Calculated properties

HSE06-D3(BJ)//r2SCAN+rVV10 predicts that the reaction Ti(CF3COO)* + CF3COOH(g) → Ti(CF3COO)2* + H* (on O) at a top Ti atom (originally bonded to 5 O) on uncovered (110) surface of TiO₂ in the rutile structure (surface unit cell of 1.15 nm²) (remark: not checked against measurements; a state may be metastable; sensitive to the slab's thickness) has a reaction energy of the ligand's uptake of -0.82 eV.
ωB97M-V//r2SCAN+rVV10 predicts that the reaction Ga* + N2H4(g) → Ga(N2H4)* at a top Ga atom (originally bonded to 3 F and 2 O) on fluorinated β-Ga₂O₃(010) with 11.6 F/nm² (surface unit cell of 1.37 nm²) (remark: not checked against measurements; the surface is metastable, as it has a lower form) has a reaction energy of the ligand's uptake of -2.19 eV.
HSE06-D3(BJ)//r2SCAN+rVV10 gives the reaction Al* + F* + HI(g) → AlI* + HF(g) at a top Al atom (originally bonded to 2 O and 2 F) on amorphous Al2O3 with 7.2 F per nm² (1.11 nm² cell) (remark: not checked against measurements; one patch of a glass that a learned potential made; the surface is metastable, as it has a lower form) a reaction energy of the ligand's uptake of 0.14 eV.
ωB97M-V//r2SCAN+rVV10 gives the reaction Zn* + NMe3(g) → Zn(NMe3)* at a top Zn atom (originally bonded to 4 F and 1 O) on fluorinated (10-10)-oriented wurtzite ZnO, fluorine areal density 11.9×10¹⁴ cm⁻² (surface unit cell of 1.34 nm²) (remark: not checked against measurements; a state may be metastable; the surface is metastable, as it has a lower form) a reaction energy of the ligand's uptake of -1.24 eV.
HSE06-D3(BJ)//r2SCAN+rVV10 gives the reaction Al(acac)2* + F* + Hacac(g) → Al(acac)3* + HF(g) at a top Al atom (originally bonded to 5 F) on fivefold-coordinated site on the α-AlF₃ (01-12) surface (surface unit cell of 1.92 nm²) (remark: not checked against measurements; a state may be metastable) a reaction energy of the ligand's uptake of 1.30 eV.
r2SCAN+rVV10 predicts that the reaction Hf* + F* + Htfac(g) → Hf(tfac)* + HF(g) (tfac = trifluoroacetylacetonate) at a top Hf atom (originally bonded to 6 F) on (100) surface of HfF₄ (surface unit cell of 1.52 nm²) (remark: not checked against measurements) has a reaction energy of the ligand's uptake of -1.00 eV.
ωB97M-V//r2SCAN+rVV10 predicts that the reaction Hf(acac)2* + F* + Sn(acac)2(g) → Hf(acac)3* + SnF(acac)(g) at a top Hf atom (originally bonded to 5 F and 1 O) on a-HfO₂ with 6.7 F/nm² (surface unit cell of 1.19 nm²) (remark: not checked against measurements; a state may be metastable; crowded by its periodic images; one patch of a glass that a learned potential made; the surface is metastable, as it has a lower form) has a reaction energy of the ligand's uptake of -0.46 eV.
r2SCAN+rVV10 predicts that the reaction Hf(C2H5)* + F* + Zn(C2H5)2(g) → Hf(C2H5)2* + ZnF(C2H5)(g) at a top Hf atom (originally bonded to already come out onto the surface, 6.3 Å from its site, and has 6 F) on fluorine-terminated m-HfO₂(-111) with a F surface density of 18.3 nm⁻² (rebuilt surface geometry, in-plane cell area 1.31 nm²) (remark: not checked against measurements; the surface has many rebuilt forms, and lower ones may exist; the surface is metastable, as it has a lower form) has a reaction energy of the ligand's uptake of 1.20 eV.
r2SCAN+rVV10 gives the reaction YCl3* + NH3(g) → YCl3(NH3)* at a top Y atom (originally bonded to 5 O) on bare bixbyite Y2O3(111) (1.94 nm² cell) (remark: not checked against measurements; a state may be metastable) a reaction energy of the ligand's uptake of -0.01 eV.
HSE06-D3(BJ)//r2SCAN+rVV10 gives the reaction ZrI* + F* + HI(g) → ZrI2* + HF(g) at a top Zr atom (originally bonded to 6 F) on β-ZrF₄ (100) surface (surface unit cell of 1.54 nm²) (remark: not checked against measurements) a reaction energy of the ligand's uptake of 0.24 eV.
HSE06-D3(BJ)//r2SCAN+rVV10 gives the reaction Ba* + F* + HI(g) → BaI* + HF(g) at a top Ba atom (originally bonded to 7 F) on (111) surface of BaF₂ (surface unit cell of 1.48 nm²) (remark: not checked against measurements) a reaction energy of the ligand's uptake of -0.64 eV.
rev-vdW-DF2//r2SCAN+rVV10 predicts that the reaction Si* + F* + HCl(g) → SiCl* + HF(g) at a top Si atom (originally bonded to 3 O and 1 F) on a-SiO₂ with 4.1 F/nm² (surface unit cell of 1.45 nm²) (remark: not checked against measurements; one patch of a glass that a learned potential made) has a reaction energy of the ligand's uptake of 0.52 eV.